Within r2SCAN ΔSCF on r2SCAN+rVV10 geometries, an F atom (bonded to Cl, and to Hf of the surface; F-Cl 1.85 Å, F-surface Hf 2.29 Å) of intact adsorbed ClF3 on bare monoclinic-phase HfO₂ (1̄11) substrate (adsorbed at an areal density of 0.76/nm²) (remark: not checked against measurements; at best metastable, as a reacted form is lower) is found to have an initial-state part of the F 1s shift (relative to F bonded to Cl in gaseous ClF3, 1.71 Å from its heavy neighbour) of 0.41 eV.